At the r2SCAN on HSE06 geometries level, the W_In–V_In complex in monoclinic InGaZnO4 [P2/m] (Ga and Zn ordered in rows, charge +2, spin 1, on the In site with 6 O at a mean 2.19 Å and the In site with 6 O at a mean 2.19 Å, about C2 symmetry, nucleus: O with 2 Ga at 1.90 Å and 1 Zn at 1.99 Å, 2.85 Å from the atom with the most spin, mean of 2 alike) shows a quadrupolar coupling constant χ of oxygen-17 of 4.87 MHz and an atomic spin population (Voronoi partitioning) of 0.051 electrons.